tetragonal Ti4VH10 (I4/m, #87) by DFT (r2SCAN) → imaginary part of the interband dielectric function at 3 eV 10, imaginary part of the interband dielectric function at 5 eV 4.1
tetragonal RbAlSi (P4/nmm, #129) by DFT (r2SCAN) → imaginary part of the interband dielectric function at 0.5 eV 0.45, imaginary part of the interband dielectric function at 0.75 eV 1.1, imaginary part of the interband dielectric function at 1 eV 3.0, imaginary part of the interband dielectric function at 1.25 eV 6.6, imaginary part of the interband dielectric function at 1.5 eV 3.8, imaginary part of the interband dielectric function at 2 eV 7.7
SrRhPtSi2 (I-4m2) by DFT (r2SCAN) → imaginary part of the interband dielectric function at 3 eV 10, imaginary part of the interband dielectric function at 5 eV 5.1
ScRu4Sn3 (I4/mmm) by DFT (r2SCAN) → imaginary part of the interband dielectric function at 3 eV 13, imaginary part of the interband dielectric function at 5 eV 11
SrNiRhCu (R3m) by DFT (r2SCAN) → imaginary part of the interband dielectric function at 0.5 eV 47, imaginary part of the interband dielectric function at 0.75 eV 43, imaginary part of the interband dielectric function at 1 eV 24, imaginary part of the interband dielectric function at 1.25 eV 20, imaginary part of the interband dielectric function at 1.5 eV 23, imaginary part of the interband dielectric function at 2 eV 19
tetragonal La3Hf2N6 (I4/mmm, #139) by DFT (r2SCAN) → imaginary part of the interband dielectric function at 3 eV 4.0, imaginary part of the interband dielectric function at 5 eV 8.8
Ba2Pd6GaSb (R-3m) by DFT (r2SCAN) → imaginary part of the interband dielectric function at 0.5 eV 24, imaginary part of the interband dielectric function at 0.75 eV 32, imaginary part of the interband dielectric function at 1 eV 40, imaginary part of the interband dielectric function at 1.25 eV 24, imaginary part of the interband dielectric function at 1.5 eV 20, imaginary part of the interband dielectric function at 2 eV 17
YCu2B2C (I4/mmm) by DFT (r2SCAN) → imaginary part of the interband dielectric function at 3 eV 13, imaginary part of the interband dielectric function at 5 eV 6.8
cubic Cu6ScO8 (Fm-3m, #225) by DFT (r2SCAN) → imaginary part of the interband dielectric function at 0.5 eV 12, imaginary part of the interband dielectric function at 0.75 eV 6.5, imaginary part of the interband dielectric function at 1 eV 9.2, imaginary part of the interband dielectric function at 1.25 eV 8.2, imaginary part of the interband dielectric function at 1.5 eV 6.7, imaginary part of the interband dielectric function at 2 eV 3.2
tetragonal SrNi2Sb2 (P4/nmm, #129) by DFT (r2SCAN) → imaginary part of the interband dielectric function at 3 eV 7.6, imaginary part of the interband dielectric function at 5 eV 6.8
trigonal Ba3Cu4P4 (P-3m1, #164) by DFT (r2SCAN) → imaginary part of the interband dielectric function at 0.5 eV 25, imaginary part of the interband dielectric function at 0.75 eV 7.4, imaginary part of the interband dielectric function at 1 eV 8.3, imaginary part of the interband dielectric function at 1.25 eV 8.9, imaginary part of the interband dielectric function at 1.5 eV 14, imaginary part of the interband dielectric function at 2 eV 7.6
monoclinic PdPt3Si4 (Pm, #6) by DFT (r2SCAN) → imaginary part of the interband dielectric function at 3 eV 17, imaginary part of the interband dielectric function at 5 eV 11
Mg4ScS5 (I4/mmm) by DFT (r2SCAN) → imaginary part of the interband dielectric function at 3 eV 0.96, imaginary part of the interband dielectric function at 5 eV 3.8
tetragonal ScNi2RuB (P4/mmm, #123) by DFT (r2SCAN) → imaginary part of the interband dielectric function at 0.5 eV 33, imaginary part of the interband dielectric function at 0.75 eV 42, imaginary part of the interband dielectric function at 1 eV 39, imaginary part of the interband dielectric function at 1.25 eV 34, imaginary part of the interband dielectric function at 1.5 eV 29, imaginary part of the interband dielectric function at 2 eV 32
orthorhombic CaRhGe2 (Immm, #71) by DFT (r2SCAN) → imaginary part of the interband dielectric function at 3 eV 9.3, imaginary part of the interband dielectric function at 5 eV 7.9
orthorhombic KAu4Sn6 (Fddd, #70) by DFT (r2SCAN) → imaginary part of the interband dielectric function at 3 eV 13, imaginary part of the interband dielectric function at 5 eV 4.9